{"compound": "MoSi2-type Ti2Pd", "method": "LDA", "density of states within about 0.2 eV of the Fermi level [states/eV per atom]": 0.611, "mean Fermi velocity [10⁵ m/s]": 4.271}
{"compound": "Hf3Se", "space_group": "Cmcm, #63", "method": "PBEsol", "density of states within about 0.2 eV of the Fermi level [states/eV per atom]": 0.593, "shear modulus (Hill average) [GPa]": 53.25, "Young's modulus (Hill average) [GPa]": 140.8, "Poisson's ratio (Hill average)": 0.322, "longitudinal speed of sound in a polycrystal [km/s]": 3.932, "transverse speed of sound in a polycrystal [km/s]": 2.015}
{"compound": "W5Cu", "space_group": "P4/mmm, #123", "method": "PBEsol", "density of states within about 0.2 eV of the Fermi level [states/eV per atom]": 0.601, "Drude plasma energy (mean over directions) [eV]": 4.327, "Drude plasma energy (in the basal plane) [eV]": 4.170, "Drude plasma energy (along c) [eV]": 4.625, "resistivity times mean free path, ρλ (mean over directions) [10⁻¹⁶ Ω m²]": 12.19, "resistivity times mean free path, ρλ (in the basal plane) [10⁻¹⁶ Ω m²]": 13.32}
{"compound": "MoIrZn", "space_group": "P4mm, #99", "method": "r2SCAN", "density of states within about 0.2 eV of the Fermi level [states/eV per atom]": 0.380, "Drude plasma energy (mean over directions) [eV]": 5.170, "Drude plasma energy (in the basal plane) [eV]": 5.879, "Drude plasma energy (along c) [eV]": 3.327, "resistivity times mean free path, ρλ (mean over directions) [10⁻¹⁶ Ω m²]": 12.49, "resistivity times mean free path, ρλ (in the basal plane) [10⁻¹⁶ Ω m²]": 9.517}
{"compound": "NbRh3Al2", "space_group": "P4/mmm", "method": "WC", "density of states within about 0.2 eV of the Fermi level [states/eV per atom]": 0.347}
{"compound": "AgAuCuSbTe4", "space_group": "P222, #16", "system": "in the unit cell of AgAuCuVTe4", "method": "TASK", "density of states within about 0.2 eV of the Fermi level [states/eV per atom]": 0.770}
{"compound": "ScHfIr2", "space_group": "Fm-3m, #225", "method": "rev-vdW-DF2", "density of states within about 0.2 eV of the Fermi level [states/eV per atom]": 0.788, "mean Fermi velocity [10⁵ m/s]": 4.955}
{"compound": "CuSn2", "space_group": "Fm-3m, #225", "system": "in the unit cell of PdSn2", "method": "LDA", "remark": "doubtful", "density of states within about 0.2 eV of the Fermi level [states/eV per atom]": 0.500, "mean Fermi velocity [10⁵ m/s]": 10.82}
{"compound": "La2PtCuN", "space_group": "P4/mmm", "method": "MS-B86bl", "density of states within about 0.2 eV of the Fermi level [states/eV per atom]": 0.592}
{"compound": "SrRhNi", "space_group": "Imma, #74", "method": "r2SCAN", "density of states within about 0.2 eV of the Fermi level [states/eV per atom]": 0.753}
{"compound": "La3ZnIn2", "space_group": "P4/mmm", "method": "LDA", "density of states within about 0.2 eV of the Fermi level [states/eV per atom]": 0.827}
{"compound": "Nb2ZrC3", "space_group": "Immm, #71", "method": "HSE06", "density of states within about 0.2 eV of the Fermi level [states/eV per atom]": 0.262}
{"compound": "AsP", "space_group": "P-3m1, #164", "method": "LDA (VWN)", "density of states within about 0.2 eV of the Fermi level [states/eV per atom]": 0.156, "mean Fermi velocity [10⁵ m/s]": 5.484}
{"compound": "ScAu2AgGa2", "space_group": "P-3m1, #164", "method": "PBEsol", "density of states within about 0.2 eV of the Fermi level [states/eV per atom]": 0.474, "shear modulus (Hill average) [GPa]": 34.38, "Young's modulus (Hill average) [GPa]": 93.77, "elastic constant C11 [GPa]": 200.5, "elastic constant C12 [GPa]": 116.5, "elastic constant C13 [GPa]": 78.45}
{"compound": "TiPtCoAl", "space_group": "F-43m, #216", "method": "LDA", "remark": "not the ground state", "density of states within about 0.2 eV of the Fermi level [states/eV per atom]": 1.040, "mean Fermi velocity [10⁵ m/s]": 2.371, "spin polarisation near the Fermi level [%]": -15.06, "largest spin moment on one atom [μB]": 0.603}
{"compound": "CoNiGeSi3", "space_group": "R3m, #160", "system": "uniaxial strain ε = -0.8% along [0001]", "method": "r2SCAN", "density of states within about 0.2 eV of the Fermi level [states/eV per atom]": 0.187, "energy relative to the unstrained cell [meV/atom]": 0.632, "uniaxial stress, positive in tension [GPa]": -1.908}